With PET-OMat-S (machine-learned potential), we obtain for tetragonal Al3CuAg (I4mm) (remark: without LO-TO splitting) a top zone-centre optical mode of 275 cm^-1. Calculations on monoclinic Cu2TeSe3 (Cc) with PET-OMat-S (machine-learned potential) (remark: without LO-TO splitting) yield a top zone-centre optical mode of 200 cm^-1. Calculations on rhombohedral Zn3HgCdTe5 (R3m) with PBEsol (remark: without LO-TO splitting) yield a top zone-centre optical mode of 190 cm^-1. With PBEsol, we obtain for tetragonal Ni5Rh4 (I4/mmm) (remark: without LO-TO splitting) a top zone-centre optical mode of 261 cm^-1.